First-principles data

With r2SCAN on HSE06 geometries, we obtain for Mg on Al's site next to a vacancy of Al in α-Al2O3 (space group R-3c) (charge -1, spin 1/2, about C1 symmetry, nucleus: Al with 6 O at 1.85 to 1.96 Å, 3.98 Å from the atom with the most spin) (remark: the ground state is unsure; the isotropic part lacks core polarization) an isotropic hyperfine parameter a for ²⁷Al of 5.31 MHz and a b(²⁷Al) = (A∥ − A_iso)/2 of 1.96 MHz.